First-principles data

- FeOF (space group Pnma), at 600 K: r2SCAN+U v_median of heat carriers along the axis of largest κ 2.7 km s⁻¹, median τ of heat-carrying phonons along the κ_max direction 1.6 ps
- CrSiF6 (space group P-1), T/K = 600: r2SCAN+U v_median of heat carriers along the axis of largest κ 2.4 km s⁻¹, median τ of heat-carrying phonons along the κ_max direction 1.2 ps
- Cr2S3 (space group P21/m), at 600 K: DFT-r2SCAN median speed of heat-carrying phonons along the lowest-κ direction 2.1 km s⁻¹, median phonon scattering time for heat-carrying modes in the direction of poorest heat conduction 13 ps
- calcium thioaluminate (CaAl2S4) (space group Fddd), T/K = 300: DFT-r2SCAN v_median of heat carriers along the axis of largest κ 2.4 km s⁻¹, median τ of heat-carrying phonons along the κ_max direction 6.2 ps
- Sr3CoScO6 (space group R-3c), T/K = 300: r2SCAN+U v_median of heat carriers along the axis of largest κ 3.0 km s⁻¹, median τ of heat-carrying phonons along the κ_max direction 4.5 ps
- TlPt2Se3 (space group P-3m1), at 600 K: DFT-r2SCAN v_median of heat carriers along the axis of largest κ 1.3 km s⁻¹, median τ of heat-carrying phonons along the κ_max direction 10 ps
- SrBiO2I (space group Cmcm), at 300 K: DFT-r2SCAN v_median of heat carriers along the axis of largest κ 1.6 km s⁻¹, median τ of heat-carrying phonons along the κ_max direction 9.6 ps
- CF-type calcium monoaluminate, T/K = 300: DFT-r2SCAN median speed of heat-carrying phonons along the lowest-κ direction 4.5 km s⁻¹, median phonon scattering time for heat-carrying modes in the direction of poorest heat conduction 5.8 ps